| Crystal | Space group | System | Theory | Remark | Isotropic ¹⁷⁷Hf hyperfine coupling a [MHz] | Axial ¹⁷⁷Hf hyperfine coupling b (A∥ = a + 2b) [MHz] |
|---|---|---|---|---|---|---|
| monoclinic HfO2 | P21/c | F on O's site next to Lu on Hf's site, charge -1, spin 1/2, on the O site with 3 Hf at a mean 2.08 Å, about C1 symmetry, nucleus: Hf with 7 O at 2.04 to 2.26 Å, 5.65 Å from the atom with the most spin | r2SCAN on HSE06 geometries | hardly checked against measurements for such a metal; the orbital term is left out, and may be large; the isotropic part lacks core polarization | 16.0 | -0.43 |
| ordered Hf$_{0.5}$Zr$_{0.5}$O$_2$ | Pc, #7 | yttrium-scandium pair (Y$_\text{Zr}$–Sc$_\text{Hf}$), polar orthorhombic phase, Hf and Zr in alternate (001) planes, charge -1, spin 1/2, about C1 symmetry, nucleus: Hf with 7 O at 2.04 to 2.22 Å, 2.17 Å from the atom with the most spin | r2SCAN on HSE06 geometries | this charge is never the stable one; the isotropic part lacks core polarization | -18.6 | -0.57 |